{"compound": "ScBi2S4Cl", "space_group": "C2/m", "system": "(010) surface, 9.8 Å film", "method": "HISS", "theoretical smallest direct gap [eV]": 2.155}
{"compound": "orthorhombic PtOF2", "space_group": "Pca21", "system": "isolated sheet, thickness 1 layer", "method": "HSE06+D3", "theoretical smallest direct gap [eV]": 2.452}